Formula, Space group, Functional, Remark, Result
FeMoV₂, #225, DFT-LDA, doubtful, average Fermi velocity 2.564 10⁵ m/s
Ni₂PdGe₄, #166, BEEF-vdW, -, formation energy per atom -0.2 eV per atom